DFT results

amorphous Al2O3 with 7.2 OH per nm², reaction OH* + BuNH2 → C4H10N* + H2O (BuNH2 = butylamine), 1.11 nm² cell, gas at 10 Pa; transition-state theory on optB88-vdW//r2SCAN+rVV10 (remark: r2SCAN+rVV10 missed its lab check on sticking probabilities; one patch of a glass that a learned potential made; the slab has a lower form); Arrhenius activation energy referenced to the adsorbed state at 250 °C: 1.55 eV; log10(k/s⁻¹) from the adsorbed state at 250 °C: -2.1; common logarithm of the rate coefficient for the reverse process (per second) at 250 °C: 10.0; log10 of the fraction of impinging molecules that react at 250 °C: -4.8
clean (111) surface of copper, reaction RuO4 → RuO4* (between the inhibitors) at a full inhibitor layer of benzenethiol (bound by PhSH → C6H5S* + ½ H2; 5.4 per nm²), less one molecule per cell,, 1.48 nm² cell, gas at 10 Pa; transition-state theory on rev-vdW-DF2//r2SCAN+rVV10 (remark: not checked against measurements; from a constrained structure, not a true saddle; the adsorbed precursor is ionized, so this holds only at about one per cell; the inhibitors move aside, over an unknown barrier; the top may be a constrained point on the way into the layer; with estimated vibrations); Arrhenius activation energy referenced to the adsorbed state at 250 °C: 0.98 eV; log10(k/s⁻¹) from the adsorbed state at 250 °C: 2.6
amorphous SiO2 with 4.1 OH per nm², reaction [C6H5O3P]H* + MoCl5 → [C6H5O3P]MoCl4* + HCl at a full inhibitor layer of phenylphosphonic acid (bound by PhPO3H2 + OH* → PC6H6O3* + H2O; 3.4 per nm²), less one molecule per cell,, 1.45 nm² cell, gas at 10 Pa; transition-state theory on r2SCAN+rVV10 (remark: not checked against measurements; from a constrained structure, not a true saddle; one patch of a glass that a learned potential made; the products lie above the transition state; the slab has a lower form; with estimated vibrations); Arrhenius activation energy referenced to the adsorbed state at 400 °C: 1.53 eV; log10(A / s⁻¹) for the reaction from the adsorbed state at 400 °C: 13.2; log10(k/s⁻¹) from the adsorbed state at 400 °C: 1.8; log10 of the fraction of impinging molecules that react at 400 °C: -5.0
bare W(110), reaction Zr(NMe2)4 → C8H23N4Zr* + H* (by C-H scission; Zr(NMe2)4 = tetrakis(dimethylamido)zirconium) at a full inhibitor layer of bis(dimethylamino)dimethylsilane (bound by SiMe2(NMe2)2 → SiC4H12N* + C2H6N*; 1.3 per nm²), 1.48 nm² cell, gas at 10 Pa; transition-state theory on optB88-vdW//r2SCAN+rVV10 (remark: not checked against measurements; with estimated vibrations); Arrhenius activation energy referenced to the adsorbed state at 250 °C: 1.51 eV; log10(k/s⁻¹) from the adsorbed state at 250 °C: -6.6; log10 of the fraction of impinging molecules that react at 250 °C: -17.4
amorphous Si3N4 with 4.3 NH2 and 4.3 NH per nm², reaction N-H* + Hf(OtBu)4 → N-Hf(OtBu)3* + tBuOH (Hf(OtBu)4 = tetrakis(tert-butoxo)hafnium) at a full inhibitor layer of butanal (bound by butanal → C4H8O*; 0.9 per nm²), 1.16 nm² cell, gas at 10 Pa; transition-state theory on HSE06-D3(BJ)//r2SCAN+rVV10 (remark: not checked against measurements; an unconfirmed saddle; crowded by its periodic images; its edge-sharing tetrahedra may be unusually reactive; one patch of a glass that a learned potential made; the slab has a lower form; with estimated vibrations); Arrhenius activation energy referenced to the adsorbed state at 250 °C: 0.61 eV; log10(k/s⁻¹) from the adsorbed state at 250 °C: 4.0
clean (0001) surface of ruthenium, reaction HfCp(NMe2)3 → C11H22HfN3* + H* (by C-H scission; HfCp(NMe2)3 = (cyclopentadienyl)tris(dimethylamido)hafnium) at a full inhibitor layer of (dimethylamino)trimethylsilane (bound by SiMe3(NMe2) → SiC5H14N* + ½ H2; 1.9 per nm²), 1.57 nm² cell, gas at 10 Pa; transition-state theory on rev-vdW-DF2//r2SCAN+rVV10 (remark: not checked against measurements; an unconfirmed saddle; the inhibitors move aside, over an unknown barrier; with estimated vibrations); Arrhenius activation energy referenced to the adsorbed state at 250 °C: 0.49 eV; log10(k/s⁻¹) from the adsorbed state at 250 °C: 3.6; common logarithm of the rate coefficient for the reverse process (per second) at 250 °C: 2.7; log10 of the fraction of impinging molecules that react at 250 °C: -15.8
clean TiN(100) surface, reaction Mo(MeCp)(CO)2(NO) → O* + C8H7MoNO2* (Mo(MeCp)(CO)2(NO) = dicarbonyl(methylcyclopentadienyl)(nitrosyl)molybdenum) at a full inhibitor layer of butanethiol (bound by BuSH → C4H9S* + ½ H2; 5.6 per nm²), less one molecule per cell,, 1.78 nm² cell, gas at 10 Pa; transition-state theory on rev-vdW-DF2//r2SCAN+rVV10 (remark: not checked against measurements; an unconfirmed saddle; the reference layer relaxed to a lower form; with estimated vibrations); Arrhenius activation energy referenced to the adsorbed state at 250 °C: 2.20 eV; log10(k/s⁻¹) from the adsorbed state at 250 °C: -10.7; common logarithm of the rate coefficient for the reverse process (per second) at 250 °C: 1.1; base-10 logarithm of the per-site forward rate in s⁻¹ at 250 °C, assuming no reverse reaction: -20.9
amorphous HfO2 surface with an OH density of 6.7 nm⁻², reaction [C2H3O2]* + Hf(MeCp)2Me2 → Me* + [C2H3O2]Hf(MeCp)2Me* (Hf(MeCp)2Me2 = dimethylbis(methylcyclopentadienyl)hafnium) at a full inhibitor layer of acetic acid (bound by AcOH + OH* → C2H3O2* + H2O; 6.7 per nm²), 1.19 nm² cell, gas at 10 Pa; transition-state theory on rev-vdW-DF2//r2SCAN+rVV10 (remark: not checked against measurements; from a constrained structure, not a true saddle; one patch of a glass that a learned potential made; with estimated vibrations); Arrhenius activation energy referenced to the adsorbed state at 250 °C: 2.11 eV; log10(k/s⁻¹) from the adsorbed state at 250 °C: -9.0; base-10 logarithm of the per-site forward rate in s⁻¹ at 250 °C, assuming no reverse reaction: -17.3
amorphous Ta2O5 surface with an OH density of 4.7 nm⁻², reaction O-H* + HfCp2Cl2 → O-Hf(C5H5)2Cl* + HCl (HfCp2Cl2 = dichlorobis(cyclopentadienyl)hafnium), 1.27 nm² cell, gas at 10 Pa; transition-state theory on optB88-vdW//r2SCAN+rVV10 (remark: r2SCAN+rVV10 missed its lab check on sticking probabilities; one patch of a glass that a learned potential made; the slab has a lower form; with estimated vibrations); Arrhenius activation energy referenced to the adsorbed state at 250 °C: 0.61 eV; log10(k/s⁻¹) from the adsorbed state at 250 °C: 5.6; common logarithm of the rate coefficient for the reverse process (per second) at 250 °C: 10.6; log10 of the fraction of impinging molecules that react at 250 °C: 0.0
clean (110) surface of molybdenum, reaction MoCp2H2 → MoH(C5H5)2* + H* (MoCp2H2 = bis(cyclopentadienyl)dihydridomolybdenum) at a full inhibitor layer of butanethiol (bound by BuSH → C4H9S* + ½ H2; 5.9 per nm²), 1.54 nm² cell, gas at 10 Pa; transition-state theory on rev-vdW-DF2//r2SCAN+rVV10 (remark: not checked against measurements; from a constrained structure, not a true saddle; the inhibitors move aside, over an unknown barrier; the top may be a constrained point on the way into the layer; with estimated vibrations); Arrhenius activation energy referenced to the adsorbed state at 250 °C: 3.92 eV; log10(k/s⁻¹) from the adsorbed state at 250 °C: -25.7; log10 of the fraction of impinging molecules that react at 250 °C: -40.4
amorphous TiO2 surface with an OH density of 4.1 nm⁻², reaction Ru(tmm)(CO)3 → Ru(tmm)(CO)2* + CO (Ru(tmm)(CO)3 = tricarbonyl(trimethylenemethane)ruthenium) at a full inhibitor layer of acetic acid (bound by AcOH + OH* → C2H3O2* + H2O; 4.1 per nm²), 1.46 nm² cell, gas at 10 Pa; transition-state theory on r2SCAN+rVV10 (remark: not checked against measurements; an unconfirmed saddle; one patch of a glass that a learned potential made; with estimated vibrations); Arrhenius activation energy referenced to the adsorbed state at 250 °C: 1.90 eV; log10(A / s⁻¹) for the reaction from the adsorbed state at 250 °C: 12.7; log10(k/s⁻¹) from the adsorbed state at 250 °C: -5.5; common logarithm of the rate coefficient for the reverse process (per second) at 250 °C: 8.6; log10 of the fraction of impinging molecules that react at 250 °C: -16.6
Cu2O(100) with 5.6 bridging OH per nm² (a model of copper's native oxide), carrying the product of O-H* + MoCl5 → O-MoCl4* + HCl, reaction MoCl4* + H2 → MoHCl3* + HCl, 1.43 nm² cell, gas at 10 Pa; transition-state theory on r2SCAN+rVV10 (remark: not checked against measurements; a lower path may exist); Arrhenius activation energy referenced to the adsorbed state at 250 °C: 1.13 eV; log10(A / s⁻¹) for the reaction from the adsorbed state at 250 °C: 11.5; log10(k/s⁻¹) from the adsorbed state at 250 °C: 0.7; common logarithm of the rate coefficient for the reverse process (per second) at 250 °C: 11.8; log10 of the fraction of impinging molecules that react at 250 °C: -13.5